Calculations on the reaction Al(CH3)2ClI* + TiI3* → Ti(CH3)I3* + Al(CH3)ClI* on Al-terminated Al3Ti(110) with r2SCAN+rVV10//rev-vdW-DF2 (remark: this method puts whole depositions too far uphill; may include the slab's own magnetism) yield an energy change of the surface reaction, each species adsorbed on its own of -0.52 eV. Calculations on As on Ta's site in Ta3N5 [Cmcm] (on the 8f site with 6 N neighbours at a mean 2.09 Å) with HSE06 hybrid DFT (remark: this charge state isn't settled) yield a nearest-neighbor As-N distance (charge state +4) of 1.73 Å, an off-centre displacement of the As atom at charge +4 of 0.73 Å, a nearest-neighbor As-N distance (charge state +3) of 1.80 Å, an off-centre displacement of the As atom at charge +3 of 0.55 Å, a nearest-neighbor As-N distance (charge state 0) of 1.80 Å and an off-centre displacement of the As atom at charge 0 of 0.18 Å. Calculations on a Zn atom (bonded to 4 O; 3.13 Å from the defect) at interstitial H (charge +1; as a hydroxyl; nearest metals In at 2.4 Å, In at 2.5 Å, In at 2.6 Å, Ga at 3.1 Å and In at 3.1 Å) in a-InGaZnO (In:Ga:Zn = 3:1:1) with HSE06 on r2SCAN geometries (remark: such values missed their lab check; a learned potential made the glass) yield a C_Q(⁶⁷Zn) of 21.8 MHz. Calculations on the reaction Mo((CH3)3CN)2(N(CH3)2)2* + O* → Mo((CH3)3CN)2(CH3NCH2)(N(CH3)2)* + OH* on Mo(321) with r2SCAN+rVV10//rev-vdW-DF2 (remark: the same calculation in rev-vdW-DF2 missed its lab check; only an estimate, as no saddle converged) yield a transition-state energy relative to the separately adsorbed reactants of 1.06 eV. Calculations on a Sb_Te center in monoclinic As2Te3 (on the 4i site with 3 As neighbours at a mean 2.82 Å) with r2SCAN+rVV10 yield a nearest-neighbor Sb-As distance (charge state +1) of 2.70 Å, an off-centre displacement of the Sb atom at charge +1 of 0.53 Å, a nearest-neighbor Sb-As distance (charge state -1) of 2.67 Å and an off-centre displacement of the Sb atom at charge -1 of 0.10 Å. Calculations on the reaction O-H* + TaCl5 → O-TaCl4* + HCl on methylated amorphous SiO2 (a model of SiOCH), with 2.8 Si-CH3 and 1.4 OH per nm² (1.45 nm² cell) with r2SCAN+rVV10 (remark: this method missed its lab check on barriers; one patch of a glass that a learned potential made; the slab may have a lower form) yield an E_TS − E_IS, with the adsorbed state as initial state (IS) of 0.64 eV and a ΔE‡ relative to the separated reactants of -0.34 eV. Calculations on hexagonal Laves phase LuRe2 (r2SCAN structure) with LAK yield an a-axis ρ₀λ figure of merit in the constant-mean-free-path approximation of 15.4 ×10⁻¹⁶ Ω m², a ρ₀λ product along c (constant mean free path approximation) of 10.6 ×10⁻¹⁶ Ω m² and a ρλ (constant λ, from direction-averaged σ) of 13.4 ×10⁻¹⁶ Ω m². With r2SCAN ΔSCF on r2SCAN+rVV10 geometries, we obtain for a surface In atom (bonded to 4 O, and to O of the adsorbate; 1.2 Å below the adsorbate-free surface's top heavy atom) beside reacted hexafluoroacetylacetone (enol) (split into C5HF6O2 (on In and Zn) and H (on O)) on pristine am-InGaZnO4 surface (coverage 0.86 per nm²) (remark: its lab check passed, but had no case like this; one small patch, and a learned potential made the glass; other products may be lower) an In 3d5/2 binding energy shift relative to the substrate peak of 0.56 eV, an initial-state contribution to the In 3d5/2 core-level shift relative to the substrate peak of 0.40 eV and a final-state contribution to the In 3d5/2 core-level shift relative to the substrate peak of 0.16 eV. With r2SCAN+rVV10, we obtain for the reaction C3H9Si* + H2O → C3H10OSi + H* at a full inhibitor layer of methoxytrimethylsilane (bound by SiMe3(OMe) + H* → SiC3H9* + CH4O; 2.5 per nm²) on amorphous HfO2 with 6.7 OH per nm² (1.19 nm² cell) (remark: one patch of a glass that a learned potential made) a Bader net atomic charge of the reacting Si at the saddle point of 3.04 e and a Bader net atomic charge of the reacting H at the saddle point of 0.63 e. With r2SCAN + a Boltzmann size-effect model, we obtain for body-centered tetragonal In ((100) top surface, current along [010], single crystal with fully diffuse surfaces) a resistivity at 295 K for a film thickness of 5 nm of 15.5 μΩ cm, a resistivity at 295 K for a film thickness of 10 nm of 12.8 μΩ cm and a resistivity at 295 K for a film thickness of 20 nm of 11.4 μΩ cm. Calculations on a 3-atom Sb cluster on bare α-Al2O3(0001) (unreacted with the surface) with r2SCAN+rVV10 (remark: this method missed its lab check; the flat form isn't level) yield an energy of the heaped or upright form less the flat-lying form of 1.44 eV. With r2SCAN meta-GGA, we obtain for an isolated [110] nanowire with a diameter of 0.46 nm, made of PtAl [P2_13] (8 atoms per repeat, as Al4Pt4) (remark: partly reconstructed from the ideal cut) an electronic DOS per atom at the Fermi energy (smearing applied, Fermi energy in the bandgap) of 0.0042 states/(eV atom).